With r2SCAN on HSE06 geometries, we obtain for the point defect F_i in wurtzite GaN (P6_3mc) (charge 0, spin 1/2, about Cs symmetry, nucleus: Ga with 4 N at 1.95 Å, 1.95 Å from the atom with the most spin, mean of 2 alike) (remark: this charge is never the stable one; the isotropic part lacks core polarization; in a test radical the isotropic part was over 25% off the all-electron value) a ⁶⁹Ga isotropic hyperfine coupling of -70.5 MHz and an axial hyperfine coupling constant b of ⁶⁹Ga (with A∥ = a + 2b) of -2.14 MHz.